Calculated properties

GGA-PBEsol run on YAgCs2F6 [Fm-3m] finished: electron effective mass m* = 0.48 mₑ
GFN1-xTB (tight binding) run on ordered Sn0.25Ge0.625Si0.125 [P3m1], strained +1.2% in shear between [0001] and [11-20] finished: elastic strain energy = 0.247 meV per atom, shearing stress = 0.255 GPa
GGA-PBEsol run on Co2OS [R-3m], spin polarisation off finished: lattice parameter a = 2.925 Å, cell length c = 16.07 Å, ρ_calc = 6.940 g/cm^3, mean NN distance = 2.130 Å
GGA-PBE run on ordered In0.5Al0.5N [P3m1] finished: calculated lowest direct band-gap energy E_dir = 0.993 eV; vs lab value: In0.5Al0.5N (alloy, wurtzite, P63mc): optical gap 2.56 eV (film, sputtered on sapphire, degenerate n-type 10^20-10^21 cm-3, Burstein-Moss shifted)
GGA-PBEsol run on ordered Mg0.5Zn0.5WO4 [P2], +1% uniaxial deformation along [001] finished: maximum distance from Mg to its first-shell neighbors = 2.132 Å, strain averaged over the two transverse directions = -0.314 %
GGA-PBEsol run on IrTi7Si8 [Pm] finished: mean distance between the iridium site and the 6 closest atoms = 2.518 Å
PET-OMat-S (machine-learned potential) run on ordered Hf0.8Zr0.2C [R-3m], ε_biax = +1% in the (0001) plane finished: elastic strain energy = 3.716 meV per atom, mean in-plane stress (negative in compression) = 4.705 GPa
PBE+D3(BJ) run on Li2TeO3 [C2/c], ε_biax = -2.4% in the (001) plane finished: hole effective mass m_h* harmonically averaged over directions = 3.443 mₑ, elastic strain energy = 4.891 meV per atom, mean in-plane stress (negative in compression) = -2.294 GPa
rev-vdW-DF2 run on Fe2CoNi [P4/mmm], -0.75% uniaxial strain along [100] finished: magnetic moment per atom = 1.74 μB/atom
GGA-PBE run on MgAl2HfO6 [P4/mmm], at 6 GPa finished: electron effective mass m* = 0.36 mₑ
SevenNet-0 (machine-learned potential) run on ordered Ta0.5Nb0.5O2 [Pmmm] (remark: without LO-TO splitting) finished: highest optical phonon frequency at Γ = 608 cm⁻¹
PBE0@PBE run on SnGeSiN4 [Cm], +1% biaxial strain in the (001) plane, other dimensions held finished: calculated lowest direct band-gap energy E_dir = 2.902 eV